DFT results

Compound, Symmetry, Method, Result
NaCdPuCl₆, "P3̄1c, trigonal", r2SCAN+U, modulus of the Pu atomic spin moment with SO coupling 4.57 Bohr magnetons; total ms (with SOC) 4.86 μB per formula unit
Cs₂LaNp₃O₁₂, "R3̄m, rhombohedral", r2SCAN, modulus of the Np atomic spin moment with SO coupling 0.58 Bohr magnetons; total ms (with SOC) 0.56 μB per formula unit